Calculated properties

At the level of a mean-field microkinetic model on optB88-vdW//rev-vdW-DF2 (worse than guessing on published processes), thermal ALD of CoSi2 on Si-terminated CoSi2(111) from CoH(PF3)4, then SiHCl3, then H2 (doses: 10 Pa for 2 s then 100 Pa for 10 s then 100 Pa for 10 s, with 5 s purges) (remark: this model missed its lab check; growth from the precursor alone may be false; some by-products' volatility is assumed; unlimited, CVD-like growth from an endless supply of gas, off the film's composition; the precursor alone deposits more if its residues can form a compound) shows a net Co growth per cycle (400 °C) of 1.2 atoms/nm² and a net Si growth per cycle (400 °C) of 1.2 atoms/nm².
According to a mean-field microkinetic model on r2SCAN+rVV10//rev-vdW-DF2 (worse than guessing on published processes), the thermal CpCo(CO)2 + NH3 ALD process for Co on the Co(0001) surface (doses: 10 Pa for 2 s then 100 Pa for 10 s, with 5 s purges) (remark: this model missed its lab check; the model has no sink for the precursor's carbon, so any that stays limits growth; saturation is unsure, as dense layers rebuild the surface; self-limited growth, with solid C favoured) has a net Co growth per cycle (200 °C) of 0.17 atoms/nm² and a net Co growth per cycle (400 °C) of 1.2 atoms/nm².